First-principles data

crystal, symmetry, case, functional, remark, result
Ca₆GaN₅, P6₃/mcm, "C incorporated on the N sublattice, Wyckoff site 6g, x = 0.7, y = 0, z = 0.25", r2SCAN with HSE06 band edges, -, zero phonon line (hole capture at charge -1) 1.47 eV; relaxation energy (hole capture at charge -1) 0.45 eV; mean phonon energy (hole capture at charge -1) 56 meV; lower bound on the Huang Rhys factor (hole capture at charge -1) 8.1; classical barrier to nonradiative capture (hole capture at charge -1) 0.56 eV; emission peak if radiative (hole capture at charge -1) 1.01 eV
clinoenstatite (MgSiO3), P21/c, "P on Si's site, site 4e at 0.05 0.16 0.82", r2SCAN with HSE06 band edges, -, zero phonon line (hole capture at charge -1) 4.40 eV; relaxation energy (hole capture at charge -1) 1.93 eV; mean phonon energy (hole capture at charge -1) 66 meV; lower bound on the Huang Rhys factor (hole capture at charge -1) 29.1; classical barrier to nonradiative capture (hole capture at charge -1) 0.79 eV; emission peak if radiative (hole capture at charge -1) 2.47 eV
β-yttrium fluoride, -, Ti incorporated on the Y sublattice, HSE, further charges may be stable, zero phonon line (electron capture at charge +1) 6.07 eV; relaxation energy (electron capture at charge +1) 1.92 eV; mean phonon energy (electron capture at charge +1) 58 meV; lower bound on the Huang Rhys factor (electron capture at charge +1) 33.0; classical barrier to nonradiative capture (electron capture at charge +1) 2.24 eV; emission peak if radiative (electron capture at charge +1) 4.14 eV
ordered Mg₀.₇₅Zn₀.₂₅O, Pmmm, "O vacancy, Wyckoff position 2s (0.5, 0, 0.24)", r2SCAN with HSE06 band edges, further charges may be stable, zero phonon line (electron capture at charge +2) 2.53 eV; relaxation energy (electron capture at charge +2) 1.08 eV; mean phonon energy (electron capture at charge +2) 59 meV; lower bound on the Huang Rhys factor (electron capture at charge +2) 18.4; classical barrier to nonradiative capture (electron capture at charge +2) 0.48 eV; emission peak if radiative (electron capture at charge +2) 1.44 eV